{"formula": "the reaction CO* → C* + O* on Mo(110) precovered with 7.1 CO per nm²", "case": "1.12 nm² cell", "xc": "rev-vdW-DF2", "remark": "this method missed its lab check on clean surfaces' barriers; the layer rearranges into a higher form than its reference, and a lower one may exist; the barrier may be too high, as the path starts above the reactants' lowest state", "reverse activation energy relative to the separately adsorbed products [eV]": 2.79}
{"formula": "decomposition of adsorbed RuCl2(CO)2 to adsorbed RuCl2(CO) and adsorbed CO on Ru(0001) with 5.9 preadsorbed Cl atoms per nm²", "case": "simulation cell of 1.02 nm² in the surface plane", "xc": "rev-vdW-DF2", "remark": "this method missed its lab check on clean surfaces' barriers; an adsorbed state may be short-lived; the barrier may be too high, as the path starts above the reactants' lowest state; the saddle has no imaginary mode on a rigid slab; the barrier may be too low, as DFT didn't follow the whole path; an earlier saddle may be higher", "reverse activation energy relative to the separately adsorbed products [eV]": 1.49}
{"formula": "RhCl2* dissociation to RhCl* + Cl* on Si/Rh(111) with 15.9 Si atoms/nm²", "case": "simulation cell of 1.01 nm² in the surface plane", "xc": "RPBE//rev-vdW-DF2", "reverse activation energy relative to the separately adsorbed products [eV]": 0.36, "transition-state energy relative to that on the clean surface, both referenced to the gas phase [eV]": -1.02}